| formula | symmetry | system | functional | remark | result |
|---|---|---|---|---|---|
| L12 ScGa3 | Pm-3m | - | DFT (PBEsol) | not checked against measurements | ballistic conductance per area (across the (001) plane) 0.828 ×10¹⁵ S/m²; ballistic conductance per area (across the (110) plane) 0.827 ×10¹⁵ S/m²; ballistic conductance per area (across the (111) plane) 0.807 ×10¹⁵ S/m²; ballistic conductance per area (mean over all planes) 0.826 ×10¹⁵ S/m² |
| Ni1 P3 Si2 | Imm2, #44 | DFT-r2SCAN optimised structure, a0 < c0 < b0 | hybrid DFT (HSE06) | - | ballistic conductance per area (across the (111) plane) 0.243 ×10¹⁵ S/m² |
| Cu4 Hf3 Si4 | Immm, #71 | relaxed using the r2SCAN functional, a the shortest axis and c the longest | r²SCAN with spin–orbit coupling | - | ballistic conductance per area (across the (111) plane) 0.403 ×10¹⁵ S/m² |
| P1 V1 Zr1 | Pnma, #62 | after r2SCAN structural relaxation, unit cell with b < a < c | r²SCAN with spin–orbit coupling | - | ballistic conductance per area (across the (111) plane) 0.320 ×10¹⁵ S/m² |
| La5 Pb3 Ru1 | P6₃/mcm, #193 | r²SCAN geometry | DFT (PBEsol) | - | ballistic conductance per area (across the (0001) plane) 0.296 ×10¹⁵ S/m²; ballistic conductance per area (across the (10-10) plane) 0.154 ×10¹⁵ S/m²; ballistic conductance per area (across the (11-20) plane) 0.155 ×10¹⁵ S/m²; ballistic conductance per area (across the (10-11) plane) 0.248 ×10¹⁵ S/m² |
| Ga3 Rh1 | P4₂/mnm, #136 | r²SCAN geometry | hybrid DFT (HSE06) | - | ballistic conductance per area (across the (001) plane) 0.156 ×10¹⁵ S/m²; ballistic conductance per area (across the (100) plane) 0.113 ×10¹⁵ S/m²; ballistic conductance per area (across the (110) plane) 0.111 ×10¹⁵ S/m²; ballistic conductance per area (across the (101) plane) 0.134 ×10¹⁵ S/m²; ballistic conductance per area (across the (111) plane) 0.129 ×10¹⁵ S/m² |
| Al3 Zr4 | P6/mmm, #191 | - | hybrid DFT (HSE06) | not checked against measurements | ballistic conductance per area (across the (0001) plane) 0.464 ×10¹⁵ S/m²; ballistic conductance per area (across the (10-10) plane) 0.284 ×10¹⁵ S/m²; ballistic conductance per area (across the (11-20) plane) 0.282 ×10¹⁵ S/m²; ballistic conductance per area (across the (10-11) plane) 0.432 ×10¹⁵ S/m²; ballistic conductance per area (mean over all planes) 0.388 ×10¹⁵ S/m² |
| Mg3TiNi2 | Fd-3m | r2SCAN structure | DFT (r2SCAN) | - | ballistic conductance per area (across the (001) plane) 0.324 ×10¹⁵ S/m²; ballistic conductance per area (across the (110) plane) 0.329 ×10¹⁵ S/m²; ballistic conductance per area (across the (111) plane) 0.337 ×10¹⁵ S/m² |
| Cd3 In1 | Pm3̄m, #221 | r²SCAN geometry | LAK | the lattice has imaginary phonons at 295 K in one or more functionals | ballistic conductance per area (across the (001) plane) 0.897 ×10¹⁵ S/m²; ballistic conductance per area (across the (110) plane) 0.893 ×10¹⁵ S/m²; ballistic conductance per area (across the (111) plane) 0.876 ×10¹⁵ S/m² |
| YPtSn | Pnma | r2SCAN structure, axes b < a < c | LAK | - | ballistic conductance per area (across the (111) plane) 0.449 ×10¹⁵ S/m² |
| Os | P63/mmc | r2SCAN structure | LAK | - | ballistic conductance per area (across the (0001) plane) 1.41 ×10¹⁵ S/m²; ballistic conductance per area (across the (10-10) plane) 1.07 ×10¹⁵ S/m²; ballistic conductance per area (across the (11-20) plane) 1.13 ×10¹⁵ S/m²; ballistic conductance per area (across the (10-11) plane) 1.29 ×10¹⁵ S/m² |
| NiGe2 | Cmce | r2SCAN structure, axes c < b < a | LAK | - | ballistic conductance per area (across the (111) plane) 0.642 ×10¹⁵ S/m² |
| Cu2 Li1 Si1 | Fm3̄m, #225 | r²SCAN geometry | DFT (r2SCAN) | - | ballistic conductance per area (across the (001) plane) 0.813 ×10¹⁵ S/m²; ballistic conductance per area (across the (110) plane) 0.814 ×10¹⁵ S/m²; ballistic conductance per area (across the (111) plane) 0.837 ×10¹⁵ S/m² |
| tetragonal Pt₃Al | P4/mbm, #127 | r²SCAN geometry | r²SCAN with spin–orbit coupling | - | ballistic conductance per area (across the (001) plane) 0.362 ×10¹⁵ S/m²; ballistic conductance per area (across the (100) plane) 0.484 ×10¹⁵ S/m²; ballistic conductance per area (across the (110) plane) 0.500 ×10¹⁵ S/m²; ballistic conductance per area (across the (101) plane) 0.468 ×10¹⁵ S/m²; ballistic conductance per area (across the (111) plane) 0.484 ×10¹⁵ S/m² |
| La1 Ni1 Sn2 | Cmcm, #63 | DFT-r2SCAN optimised structure, a0 < c0 < b0 | DFT (r2SCAN) | - | ballistic conductance per area (across the (111) plane) 0.438 ×10¹⁵ S/m² |
| C14 ScOs₂ | - | r²SCAN geometry | hybrid DFT (HSE06) | - | ballistic conductance per area (across the (0001) plane) 0.898 ×10¹⁵ S/m²; ballistic conductance per area (across the (10-10) plane) 0.431 ×10¹⁵ S/m²; ballistic conductance per area (across the (11-20) plane) 0.442 ×10¹⁵ S/m²; ballistic conductance per area (across the (10-11) plane) 0.616 ×10¹⁵ S/m² |
| Ca2 Cu1 | Pnma, #62 | after r2SCAN structural relaxation, unit cell with b < a < c | hybrid DFT (HSE06) | without dispersion, so weakly bound layers or chains may lie too far apart | ballistic conductance per area (across the (111) plane) 0.423 ×10¹⁵ S/m² |
| MoSn2 | P6222 | r2SCAN structure | hybrid DFT (HSE06) | - | ballistic conductance per area (across the (0001) plane) 0.0955 ×10¹⁵ S/m²; ballistic conductance per area (across the (10-10) plane) 0.267 ×10¹⁵ S/m²; ballistic conductance per area (across the (11-20) plane) 0.271 ×10¹⁵ S/m²; ballistic conductance per area (across the (10-11) plane) 0.258 ×10¹⁵ S/m² |
| TiNi2Cu | Pmmn | with the a axis shorter than b | DFT (PBEsol) | not checked against measurements | ballistic conductance per area (across the (001) plane) 0.435 ×10¹⁵ S/m²; ballistic conductance per area (across the (100) plane) 0.790 ×10¹⁵ S/m²; ballistic conductance per area (across the (010) plane) 0.750 ×10¹⁵ S/m²; ballistic conductance per area (across the (110) plane) 0.722 ×10¹⁵ S/m²; ballistic conductance per area (across the (101) plane) 0.637 ×10¹⁵ S/m²; ballistic conductance per area (across the (011) plane) 0.566 ×10¹⁵ S/m² |
| L21 Pd₂ScAl | - | r²SCAN geometry | DFT (PBEsol) | the lattice has imaginary phonons at 295 K in one or more functionals | ballistic conductance per area (across the (001) plane) 0.675 ×10¹⁵ S/m²; ballistic conductance per area (across the (110) plane) 0.781 ×10¹⁵ S/m²; ballistic conductance per area (across the (111) plane) 0.851 ×10¹⁵ S/m² |
| alpha-Al₃Y | - | - | TASK | not checked against measurements | ballistic conductance per area (across the (0001) plane) 0.569 ×10¹⁵ S/m²; ballistic conductance per area (across the (10-10) plane) 0.316 ×10¹⁵ S/m²; ballistic conductance per area (across the (11-20) plane) 0.326 ×10¹⁵ S/m²; ballistic conductance per area (across the (10-11) plane) 0.491 ×10¹⁵ S/m²; ballistic conductance per area (mean over all planes) 0.424 ×10¹⁵ S/m² |
| Zr2InC MAX phase | P63/mmc | r2SCAN structure | r²SCAN with spin–orbit coupling | - | ballistic conductance per area (across the (0001) plane) 0.130 ×10¹⁵ S/m²; ballistic conductance per area (across the (10-10) plane) 0.418 ×10¹⁵ S/m²; ballistic conductance per area (across the (11-20) plane) 0.397 ×10¹⁵ S/m²; ballistic conductance per area (across the (10-11) plane) 0.413 ×10¹⁵ S/m² |
| C5 Y4 | Pbam, #55 | relaxed using the r2SCAN functional, c the shortest axis and b the longest | DFT (PBEsol) | - | ballistic conductance per area (across the (111) plane) 0.391 ×10¹⁵ S/m² |
| Au1 Ga1 Mg1 | P6̄2m, #189 | r²SCAN geometry | LAK | - | ballistic conductance per area (across the (0001) plane) 0.547 ×10¹⁵ S/m²; ballistic conductance per area (across the (10-10) plane) 0.477 ×10¹⁵ S/m²; ballistic conductance per area (across the (11-20) plane) 0.479 ×10¹⁵ S/m²; ballistic conductance per area (across the (10-11) plane) 0.569 ×10¹⁵ S/m² |
| Li2 Pd1 | P6/mmm, #191 | r²SCAN geometry | r²SCAN with spin–orbit coupling | the lattice has imaginary phonons at 295 K in one or more functionals | ballistic conductance per area (across the (0001) plane) 0.830 ×10¹⁵ S/m²; ballistic conductance per area (across the (10-10) plane) 0.411 ×10¹⁵ S/m²; ballistic conductance per area (across the (11-20) plane) 0.398 ×10¹⁵ S/m²; ballistic conductance per area (across the (10-11) plane) 0.715 ×10¹⁵ S/m² |
| Zr5Sn3 | P63/mcm | r2SCAN structure | DFT (r2SCAN) | - | ballistic conductance per area (across the (0001) plane) 0.317 ×10¹⁵ S/m²; ballistic conductance per area (across the (10-10) plane) 0.211 ×10¹⁵ S/m²; ballistic conductance per area (across the (11-20) plane) 0.214 ×10¹⁵ S/m²; ballistic conductance per area (across the (10-11) plane) 0.288 ×10¹⁵ S/m² |
| B19 Mg₀.₅Cd₀.₅ | - | after r2SCAN structural relaxation, unit cell with b < a < c | LAK | - | ballistic conductance per area (across the (111) plane) 0.581 ×10¹⁵ S/m² |
| A15 Mo₃Os | Pm3̄n, #223 | r²SCAN geometry | DFT (r2SCAN) | - | ballistic conductance per area (across the (001) plane) 0.879 ×10¹⁵ S/m²; ballistic conductance per area (across the (110) plane) 0.923 ×10¹⁵ S/m²; ballistic conductance per area (across the (111) plane) 0.944 ×10¹⁵ S/m² |
| bcc W | - | - | RPBE | not checked against measurements | ballistic conductance per area (across the (001) plane) 0.896 ×10¹⁵ S/m²; ballistic conductance per area (across the (110) plane) 0.818 ×10¹⁵ S/m²; ballistic conductance per area (across the (111) plane) 0.859 ×10¹⁵ S/m²; ballistic conductance per area (mean over all planes) 0.858 ×10¹⁵ S/m² |
| Rb2SbBr6 | Fm-3m | r2SCAN structure | LAK | without dispersion, so weakly bound layers or chains may lie too far apart | ballistic conductance per area (across the (001) plane) 0.102 ×10¹⁵ S/m²; ballistic conductance per area (across the (110) plane) 0.117 ×10¹⁵ S/m²; ballistic conductance per area (across the (111) plane) 0.123 ×10¹⁵ S/m² |
| alpha-TiCr₂ | - | r²SCAN geometry | DFT (r2SCAN) | - | ballistic conductance per area (across the (001) plane) 0.557 ×10¹⁵ S/m²; ballistic conductance per area (across the (110) plane) 0.569 ×10¹⁵ S/m²; ballistic conductance per area (across the (111) plane) 0.567 ×10¹⁵ S/m² |
| In3 Mg1 | Pm3̄m, #221 | - | TASK | not checked against measurements | ballistic conductance per area (across the (001) plane) 0.715 ×10¹⁵ S/m²; ballistic conductance per area (across the (110) plane) 0.740 ×10¹⁵ S/m²; ballistic conductance per area (across the (111) plane) 0.723 ×10¹⁵ S/m²; ballistic conductance per area (mean over all planes) 0.730 ×10¹⁵ S/m² |